First-principles data

| Crystal | Space group | System | Functional | Remark | Result |
|---|---|---|---|---|---|
| tetragonal Sn2BaGe2 | I4/mmm | - | mBEEF | - | mean density of states in a window of roughly ±0.2 eV centred on EF 0.366 states/eV per atom |
| cubic polonium(IV) oxide | Fm-3m | under biaxial strain of +1% in the (001) plane | PBEsol | without LO-TO splitting | highest-frequency Γ mode without LO–TO splitting 455 1/cm |
| tetragonal yttrium dicarbide | - | under biaxial strain of -1% in the (001) plane | HSE06 | without LO-TO splitting | highest-frequency Γ mode without LO–TO splitting 1718 1/cm |
| cubic Sc4ZnCdO8 | F-43m | - | rSCAN | - | theoretical minimum direct band gap 3.655 eV |
| Mg3ZnO4 | P-6m2 | +1% uniaxial strain along [11-20] | PBEsol | - | minimum optical phonon frequency ω_min at the Γ point (imaginary modes negative) 149.4 1/cm; average lattice thermal conductivity at 300 K 28.10 W/m·K; 300 K lattice thermal conductivity (LTC) transverse to the c axis 25.62 W/m·K; phonon thermal conductivity along the c-axis at 300 K 33.05 W/m·K; isotropic average of the lattice thermal conductivity tensor at 300 K in the absence of isotopic disorder 29.19 W/m·K |
| orthorhombic RhMo3 | Immm | - | optB88-vdW | - | average volume per atom 15.6 A^3/atom |
| cubic Sr4Se3S | Pm-3m | - | HSE06 | - | theoretical band gap Eg 3.19 eV |
| SnGe3C2 | P3m1 | - | LDA | - | mean density of states in a window of roughly ±0.2 eV centred on EF 0.125 states/eV per atom |
| AgCuSb | F-43m | - | PBEsol | - | theoretical band gap Eg 0.00 eV |
| rhombohedral Ga3BP4 | R3m | - | PBEsol | - | vt (polycrystal) 3.888 km s⁻¹; Debye temperature from elastic constants 490.6 K |
| monoclinic Al2Ag2SeS3 | C2 | - | PET-OMAD-S (machine-learned potential) | - | formation energy from the elements -0.71 eV per atom |
| NiB | Cmcm | - | r2SCAN+rVV10 | - | mean density of states in a window of roughly ±0.2 eV centred on EF 0.266 states/eV per atom; Fermi velocity averaged over the Fermi surface 4.867 10⁵ m/s |
| trigonal AgAuCl6 | P312 | shear strain of +1.12% between the [0001] and [1-100] directions | SCAN+rVV10 | - | strain energy per atom 0.105 meV per atom; shear stress τ 0.118 GPa |
| tetragonal ZnAuAgSiSe4 | I-4 | - | LDA | without LO-TO splitting | highest-frequency Γ mode without LO–TO splitting 405 1/cm |
| MgSn3Se4 | Cmmm | - | r2SCAN | - | average volume per atom 25.8 A^3/atom |
| rhombohedral Mg2SiGeO6 | R3 | - | rigid-ion Morse (force field) | - | average volume per atom 9.6 A^3/atom |
| Ag2ZrCl6 | R-3 | - | PBEsol | - | orientationally averaged effective hole mass (harmonic average) 2.053 m₀ |
| tetragonal In2CuAsSe2 | I-4m2 | under biaxial strain of +1.5% in the (001) plane | PBEsol | - | minimum optical phonon frequency ω_min at the Γ point (imaginary modes negative) 40.88 1/cm |
| Ta2Nb3CN4 | P-6m2 | - | LDA | - | mean density of states in a window of roughly ±0.2 eV centred on EF 0.296 states/eV per atom |
| cubic AlIrMnTa | F-43m | +0.75% axial strain in the [111] direction | optPBE-vdW | - | strain energy per atom 0.742 meV per atom; σ (uniaxial, tension positive) 2.251 GPa |
| cubic Ir4YSr | F-43m | - | mBEEF | - | average volume per atom 17.9 A^3/atom |
| tetragonal NbZrSe4 | I-4m2 | - | r2SCAN | - | formation energy from the elements -1.05 eV per atom |
| tetragonal CuPdScGe2 | I-4m2 | under biaxial strain of -1.2% in the (001) plane | r2SCAN | - | out-of-plane strain ε⊥ for the (001) orientation 1.172 % |
| tetragonal Hg4BeSe5 | I-4 | - | HISS+SOC | - | average volume per atom 25.6 A^3/atom |
| tetragonal Cd3Ir2Fe | P4/mmm | - | PBEsol | not the ground state | elastic constant C13 155.9 GPa; elastic constant C33 196.2 GPa; elastic constant C44 101.9 GPa; max. atomic spin moment ms 2.753 Bohr magnetons; Poisson's ratio from the Hill-averaged bulk and shear moduli 0.378 |
| rhombohedral Al3InAs2Sb2 | R3m | - | LDA | without LO-TO splitting | highest-frequency Γ mode without LO–TO splitting 368 1/cm |
| rhombohedral ZnRbK3As2 | R3m | - | SevenNet-0 (machine-learned potential) | without LO-TO splitting | highest-frequency Γ mode without LO–TO splitting 318 1/cm |
| In3Ga3AlAs7 | R3m | on the lattice of In3Ga3AlSb7 | r2SCAN | - | mean nearest-neighbor separation 2.685 angstrom; average As-site bond length (4 nearest neighbors) 2.740 angstrom |
| tetragonal WGeSi | I4mm | - | HISS | without LO-TO splitting | highest-frequency Γ mode without LO–TO splitting 405 1/cm |
| monoclinic Al2InScN4 | P2/m | - | PET-OMAD-S (machine-learned potential) | - | Voigt–Reuss–Hill shear modulus 139.6 GPa; Hill-averaged Young's modulus 345.4 GPa; Poisson's ratio from the Hill-averaged bulk and shear moduli 0.238; isotropic aggregate VP 8.530 km s⁻¹; vt (polycrystal) 5.004 km s⁻¹; Debye temperature from elastic constants 765.4 K |
| RbBa2AgBr6 | R3 | - | PBEsol | - | Voigt–Reuss–Hill shear modulus 4.15 GPa; Hill-averaged Young's modulus 11.65 GPa; elastic constant C11 28.22 GPa; elastic constant C12 20.43 GPa; elastic constant C13 16.60 GPa |
| rhombohedral tellurium(VI) oxide | R-3c | +1.6% equibiaxial strain in (10-10), other strain components zero | r2SCAN | without LO-TO splitting | highest-frequency Γ mode without LO–TO splitting 825 1/cm |